Calculated properties

crystal; space group; system; functional; result
ordered Hf0.25Ti0.75Zn; P4/mmm; neutral Hf antisite on the Ti site (site 1 of 2), supercell of 32 atoms; GGA-PBEsol; calculated gap between filled and empty levels 0.000 eV
yttrium hypocarbide electride (10-11) surface; -; film 12.2 angstroms in thickness; PET-OMAD-S (machine-learned potential); surface energy 0.94 J/m2
K2IrCl2Br4 (001) surface; C2/m; film 11.7 angstroms in thickness; HSE; largest spin moment on one atom 0.671 μB
LaIrSn; P-62m; (10-10) surface, 19.3 Å film; r²SCAN; surface energy 1.15 J/m2
Nb2Si; I4/mcm; -; mBEEF; volume 16.0 Å³/atom
YbZn11; I4_1/amd; Ga incorporated on the Zn sublattice (site 1 of 3), sublattice concentration 1/22; r²SCAN; substitution energy 0.25 eV
HfPdCu (110) surface; I4mm; film 11.9 angstroms in thickness; r²SCAN; density of states within about 0.2 eV of the Fermi level 0.485 states/eV per atom
TaIr; Pmma; Au incorporated on the Ir sublattice (site 1 of 2), sublattice concentration 1/12; r²SCAN; substitution energy 1.33 eV